DFT results

crystal	case	method	scissile Rh–O bond distance [Å]	Mayer bond index of the Rh-O bond that the reaction cleaves	scissile Si–H bond distance [Å]	Mayer bond index of the Si-H bond that the reaction cleaves	d(Rh–H) for the bond formed by the reaction [Å]	Rh–H Mayer BO (bond made in the reaction)
product complex of the gas-phase ligand exchange Rh(C2H4)2(acac) + Si2H6 → RhH(C2H4)2 + CH3C(O)CHC(CH3)OSiH2SiH3	singlet; acac: acetylacetonate	ωB97X-D3(BJ)	3.41	0.00	3.16	0.00	1.61	0.87